Simulation summary

* In11Sb3O24 [P1]: DFT-HSE06 calculated band gap 2.6 eV
* NaGdTiO4 [No. 57]: DFT-r2SCAN calculated band gap 3.0 eV